DFT results

When the elementary step C₂H₂_ad → 2 CH_ad on Ir(111) with a Si precoverage of 16.5 × 10¹⁴ atoms/cm² (supercell area of 1.03 nm²) is calculated with optB88-vdW//rev-vdW-DF2 (remark: the same calculation in rev-vdW-DF2 missed its lab check on clean surfaces' barriers; the layer has a lower arrangement that the search missed; the surface itself rearranges; the layer is metastable), the transition-state level on the energy profile, with the gas-phase reactant as zero is -1.41 eV.